Simulation summary

Crystal & Symmetry & Theory & Isochoric specific heat at 298 K [J/(g K)] \\
\hline
kieserite-type MnSeO4·H2O & - & r2SCAN+U & 0.657 \\
Ca7CuPt2O12 & C2 & DFT (r2SCAN) & 0.478 \\
triclinic Zr4YO9 & P1 & DFT (r2SCAN) & 0.454 \\
tetragonal SnGa4Sb2Se & I-42m & r2SCAN+rVV10 & 0.264 \\
NiCr2TiO6 & R3 & r2SCAN+U & 0.593 \\
trigonal CdMgSeS & P3m1 & r2SCAN+rVV10 & 0.372 \\
tetragonal GeS2 & I-42d & DFT (r2SCAN) & 0.480 \\
tetragonal KSrAsO4·8H2O & I41md & DFT (r2SCAN) & 0.974 \\
monoclinic ZrHfSeS5 & Pm & r2SCAN+rVV10 & 0.351 \\
MgSb2F12 & P-1 & r2SCAN+rVV10 & 0.600 \\
trigonal Mg2SrS3 & P-3m1 & DFT (r2SCAN) & 0.593 \\
monoclinic La4N2Te2S & C2/m & r2SCAN+rVV10 & 0.235 \\
orthorhombic In2Te2S & Imm2 & r2SCAN+rVV10 & 0.231 \\
triclinic SrAsO3 & P1 & DFT (r2SCAN) & 0.461 \\
monoclinic C4H12Cl2FeO4 & P21/c & r2SCAN+rVV10 & 0.979 \\
triclinic CuC2S2O6F6 & P-1 & r2SCAN+rVV10 & 0.744 \\